Mg2 Tm1 (Cmcm) was studied in DFT-r2SCAN, where its ρ_calc equals 4.81 g/cm³ and its total density of states (TDOS) at EF equals 0.563 per eV per atom.
Within r2SCAN+rVV10, K2 S22 Se3 (C2) is found to have a ρ_calc of 2.20 g/cm³, a formation energy ΔEcp relative to the most competing phases of 49 meV/atom and a cohesion energy of 3.01 eV atom⁻¹.
Within DFT-r2SCAN, Cu2 Ni9 V3 (Cmmm) is found to have a ρ_calc of 8.75 g/cm³, a cohesion energy of 4.70 eV atom⁻¹ and a total density of states (TDOS) at EF of 0.554 per eV per atom.
Within DFT-r2SCAN, Ti13Ta4O4N15 (P-3m1) is found to have a ρ_calc of 7.37 g/cm³, a formation energy ΔEcp relative to the most competing phases of 72 meV/atom, a cohesion energy of 6.86 eV atom⁻¹ and a total density of states (TDOS) at EF of 0.37 per eV per atom.
Within DFT-r2SCAN, delafossite AuAlO2 (R-3m) is found to have a ρ_calc of 9.55 g/cm³, a formation energy ΔEcp relative to the most competing phases of 15 meV/atom and a cohesion energy of 5.26 eV atom⁻¹.
AcTaO4 (C2/c) was studied in r2SCAN+rVV10, where its ρ_calc equals 8.93 g/cm³ and its cohesion energy equals 7.48 eV atom⁻¹.
Ag8 F48 Mo1 V7 (C2/m) was studied in DFT-r2SCAN, where its ρ_calc equals 4.32 g/cm³, its formation energy ΔEcp relative to the most competing phases equals 11 meV/atom and its cohesion energy equals 4.14 eV atom⁻¹.
Within DFT-r2SCAN, Cu2 O7 Ti3 (P-1) is found to have a ρ_calc of 4.32 g/cm³, a formation energy ΔEcp relative to the most competing phases of 36 meV/atom and a cohesion energy of 6.06 eV atom⁻¹.